First-principles data

* trigonal In2Ga2SSe3 (P3m1, no. 156), uniaxial strain ε = +0.5% along [1-100]: PBE+D3(BJ) ⟨ε⊥⟩ -0.130 %
* rhombohedral Zn2HfSnO6 (R3, no. 146): SevenNet-l3i5+D3(BJ) (machine-learned potential) compression modulus 172 GPa
* CaBaO4 (P21/c): GGA-PBEsol arithmetic mean of the Voigt and Reuss shear moduli 35.63 GPa, VRH-averaged elastic modulus E 93.30 GPa, highest zone-center phonon frequency of the computed cell 931.7 cm⁻¹, ν_VRH 0.309, vL (polycrystal) 5.340 km/s, polycrystalline transverse sound velocity 2.805 km/s
* triclinic NaH2P3O9 (P-1, no. 2): SevenNet-l3i5 (machine-learned potential) compression modulus 28 GPa
* tetragonal Ta5Nb2Ru7 (P4/mmm, no. 123): MACE-MPA-0 (machine-learned potential) (remark: without LO-TO splitting) highest optical phonon frequency at Γ 174 cm⁻¹
* tetragonal iron dibromide (P42/mnm, no. 136): AM05 (remark: not the ground state; without LO-TO splitting) highest optical phonon frequency at Γ 201 cm⁻¹
* tetragonal SrCuOF (P4/nmm, no. 129): GGA-PBE ρ 5.521 g/cm³, average nearest-neighbour interatomic distance 2.342 angstrom, lattice constant a 3.665 angstrom, unit cell dimension c 8.335 angstrom, average of the 4 shortest interatomic distances from the Sr site 2.420 angstrom
* RuPt2Ni (P4/mmm), -1.2% uniaxial strain along [110]: PET-OMAD-S (machine-learned potential) volume 13.4 Å³ per atom
* trigonal MgCd2ZnS4 (P3m1, no. 156): r²SCAN hole effective mass (harmonic mean over directions) 0.533 m₀
* monoclinic B2Nb2SO7 (Cm, no. 8), (010) biaxial strain, ε = -1%: PET-OMat-S (machine-learned potential) volume 10.3 Å³ per atom
* FeIr3Sn4 (R3), +2.4% biaxial strain in the (0001) plane, other dimensions held: GGA-PBEsol (remark: not the ground state) average nearest-neighbour interatomic distance 2.683 angstrom, shortest Ir–neighbor distance in the first coordination shell 2.683 angstrom, longest Ir–neighbour distance in the first coordination sphere 3.359 angstrom
* delta-tungsten mononitride: r²SCAN+rVV10 vL (polycrystal) 6.416 km/s, polycrystalline transverse sound velocity 3.370 km/s, ΘD (elastic) 518.7 K
* tetragonal Mg2CuZnO4 (P4mm, no. 99): r²SCAN+rVV10 magnetic moment per atom 0.13 μ_B/atom
* rhombohedral ZrTaCSi (R3m, no. 160), at 16 GPa: GGA-PBE dilatation ΔV/V -7.532 %
* rhombohedral SnTiN2 (R-3m, no. 166): GGA-PBE theoretical band gap 0.00 eV
* monoclinic Na3WN3 (Cc, no. 9), (010) biaxial strain, ε = +1%: PBE0@PBE theoretical direct gap Eg,dir 3.490 eV
* tetragonal SnSi2Ge3 (I-4m2, no. 119): GGA-PBE (remark: without LO-TO splitting) highest optical phonon frequency at Γ 377 cm⁻¹
* monoclinic Ti8Si5Ge3 (C2/m, no. 12), (100) biaxial strain, ε = -1%: GGA-PBE lattice constant a 8.898 angstrom, unit-cell parameter b 7.255 angstrom, unit cell dimension c 8.338 angstrom, ρ 5.068 g/cm³, average nearest-neighbour interatomic distance 2.610 angstrom, shortest Ti–neighbor distance in the first coordination shell 2.584 angstrom
* rhombohedral Si2C3 (R3m, no. 160): LDA density of states N(E) averaged over approximately EF ± 0.2 eV 0.095 states/eV per atom
* monoclinic HfZr2TiO8 (P2/m, no. 10): rSCAN (remark: doubtful: it includes the strain energy of another functional's geometry) ΔHf -3.60 eV atom⁻¹
* Hf2N2O (Cmc21): GGA-PBE ρ 6.554 g/cm³, average nearest-neighbour interatomic distance 1.986 angstrom, lattice constant a 10.92 angstrom, unit-cell parameter b 6.383 angstrom, unit cell dimension c 5.829 angstrom, average of the 4 shortest interatomic distances from the Hf site 2.025 angstrom
* tetragonal HfZrN2F2 (P-4m2, no. 115): TPSS ΔHf -2.36 eV atom⁻¹
* rhombohedral RbLaAsCl (R3m, no. 160), (0001) biaxial strain, ε = -0.5%: PBE+D3(BJ) energy relative to the unstrained structure 0.315 meV per atom, mean biaxial stress (tension positive) -0.305 GPa
* orthorhombic SnSrHf2O6 (Amm2, no. 38): PBE0@PBE theoretical direct gap Eg,dir 5.265 eV